Simulation summary

## corundum (Al₂O₃), La_Al-Cuᵢ associate, charge 0, spin 1/2, about C1 symmetry, nucleus: Al with 6 O at 1.77 to 2.11 Å, 4.08 Å from the atom with the most spin
DD-PBE0 on HSE06 geometries results
remark: this charge is never the stable one; the isotropic part lacks core polarization
isotropic ²⁷Al hyperfine coupling a: 30.5 MHz
axial ²⁷Al hyperfine coupling b (A∥ = a + 2b): 1.58 MHz

## 2H-AlN, Hf_Al-Zr_Al associate, charge -1, spin 1/2, about Cs symmetry, nucleus: Al with 4 N at 1.88 to 1.90 Å, 5.41 Å from the atom with the most spin, mean of 2 alike
PBEsol on HSE06 geometries results
remark: the isotropic part lacks core polarization
isotropic ²⁷Al hyperfine coupling a: 7.60 MHz
axial ²⁷Al hyperfine coupling b (A∥ = a + 2b): 0.45 MHz